At the SevenNet-l3i5+D3(BJ) (machine-learned potential) level, In5GaAs6 (Cm) shows an enthalpy of formation of -0.19 eV atom⁻¹. At the PW91 level, Ge3Si2C (Imm2) (remark: doubtful: it includes the strain energy of another functional's geometry) shows an enthalpy of formation of 0.24 eV atom⁻¹. At the GGA-PBEsol level, NbV3O8 (C222) shows an enthalpy of formation of -2.50 eV atom⁻¹. At the SCAN level, HfZrTi2O8 (Pmmm) (remark: doubtful: it includes the strain energy of another functional's geometry) shows an enthalpy of formation of -3.57 eV atom⁻¹. According to GGA-PBE, Sc3AlInN5 (Cm) has an enthalpy of formation of -1.25 eV atom⁻¹. At the optB88-vdW level, ordered Sn0.6Si0.35Ge0.05 (Pm) (remark: doubtful: it includes the strain energy of another functional's geometry) shows an enthalpy of formation of 0.14 eV atom⁻¹. At the GGA-PBEsol level, YAlN2 (R3m) (remark: doubtful: it includes the strain energy of another functional's geometry) shows an enthalpy of formation of -1.27 eV atom⁻¹. According to r²SCAN, a sheet of TaMoTe4 has an enthalpy of formation of -0.31 eV atom⁻¹. According to PBE+D3(BJ), a 2D form of HfSnS4 (C2/m) (1 monolayer) has an enthalpy of formation of -0.99 eV atom⁻¹. According to MACE-MPA-0 (machine-learned potential), FeCoSi4 (R-3m) has an enthalpy of formation of -0.39 eV atom⁻¹. According to MACE-MPA-0 (machine-learned potential), AlNbO4 (Cmmm) has an enthalpy of formation of -2.86 eV atom⁻¹. At the LDA level, SbI3Cl2F6 (P-1) (remark: doubtful: it includes the strain energy of another functional's geometry) shows an enthalpy of formation of -1.54 eV atom⁻¹.